Simulation summary

## Ca3 Ge2 Sn1 Te6 in P1
OFR2 results
remark: doubtful: it includes the strain energy of another functional's geometry
formation energy: -0.92 eV per atom